DFT results

According to r2SCAN meta-GGA, Sc4C2As in R-3m has a volume of 17 Å³ per atom.
At the r2SCAN meta-GGA level, V₃N₂(112̄3) in #167 shows an adsorption energy of intact H₂ (r²SCAN) of -0.55 eV.
According to r2SCAN meta-GGA, InSe in #139 has a magnetic moment of 0.0 μB per atom.
According to r2SCAN meta-GGA, ZrPt₂Cu(001) in #59 (remark: on (001), O next to Zr, H to Pt and Zr) has a r2SCAN activation energy for dissociation of adsorbed H₂O of 0.72 eV, a H₂O dissociation barrier starting from the gas-phase molecule at the r2SCAN level of 0.09 eV, a DFT-r2SCAN energy of side-by-side H₂O dissociation products of -0.77 eV and a DFT-r2SCAN transition-state energy for bond cleavage in H₂O of 0.089 eV.
According to GGA-PBEsol, the (211) surface of W7Mo24Pt in Fm-3m has a surface energy γ of 3.3 J/m^2.
According to r2SCAN meta-GGA, A15 Nb(321) has a vacuum work function of 3.7 eV. In experiments on Nb (Im-3m), the work function is 3.99 eV (clean surface in vacuum).
At the r2SCAN meta-GGA level, the neutral point defect V(In) in ordered In₀.₅Al₀.₅N in #33 (at the In-rich extreme) shows an E_f of 6.2 eV.
At the HSE06 hybrid DFT level, ordered Hg₀.₂Cd₀.₈S in #82 shows a magnetic moment of 0.0 μB per atom.
According to r2SCAN+rVV10, Er₂RhGa₃ in #8 has a modulus of rigidity of 47 GPa and a Young's modulus E of 122 GPa.
According to r2SCAN+rVV10, TiTaN2 in P4/mmm has a magnetic moment of 0.0 μB per atom.
According to r2SCAN meta-GGA, Nb18Ga11Bi in C2 has a volume of 17 Å³ per atom.
According to r2SCAN meta-GGA, Be₇NiAl₈Si₈N₂₄ in #1 has a formation energy per atom of -1.4 eV/atom.
According to r2SCAN meta-GGA, MnCo₅Ga₂ in #123 has a mean E_vac for a set of vacancies of 1.04 eV.
At the r2SCAN meta-GGA level, the point defect Hᵢ in ScNi₄Sb₂ in #136 shows a H binding energy (one added atom) of 0.03 eV, a volume change on inserting one H atom of 4.2 Å3 and a H-induced change in net cell magnetic moment (one atom added) of 0.00 μB.
According to RPA, on RPBE's structures, the (0001) surface of CaRh6GeP3 in P-6m2 (sites: 2) has a ΔE_ads of CO at the RPA level of -1.90 eV.
At the r2SCAN meta-GGA level, Bi2Se2S in R-3m shows a separation ΔE between the top valence band and the next lower band at the hole band edge of 1.37 eV.
At the QSGW level, ordered Hg₀.₄Cd₀.₆Te₀.₂Se₀.₈ in #44 shows a minimum direct band gap (QSGW) of 1.01 eV.
According to r2SCAN meta-GGA, Ag₂GaBSe₄ in #82 has a modulus of rigidity of 15 GPa and a Young's modulus E of 43 GPa.
According to r2SCAN meta-GGA, HfTiC(311̄) in #12 has a vacuum work function of 3.6 eV.
According to r2SCAN+U, CrGeSbO₆(101) in #102 (remark: may be polar) has a surface energy γ of 1.8 J/m^2.
At the RPBE level, Ti₂AlSi₃(001) in #38 (remark: on the second side of (001), next to Si and Ti) shows a RPBE activation energy for N₂* dissociation of 1.80 eV, a dissociative adsorption barrier of gas-phase N₂ (RPBE) of 1.57 eV, a final-state energy EFS for N₂ dissociation (adjacent fragments, RPBE) of -0.29 eV and a N₂ dissociation TS energy (RPBE) of 1.571 eV.
At the HSE06+D3 level, Au₂GeTe₂S in #36 shows a density ρ of 8.11 g/cc and a formation energy with respect to competing phases of 169 meV per atom.
According to r2SCAN+U, K2MoF5 in C2/c has a crystal elongation from the Wulff construction of 1.3, an equilibrium morphology flatness of 1.289, a largest {hkl} Wulff area fraction of 38 %, a ⟨γ⟩_Wulff of 0.35 J/m^2, a ΔEf (5 nm particle) of -2.921 eV/atom and an equilibrium crystal shape (ECS) sphericity Ψ of 0.86.
According to HSE06 hybrid DFT, Ag2ZnGeTe4 in I-4 has a formation energy per atom of -0.3 eV/atom.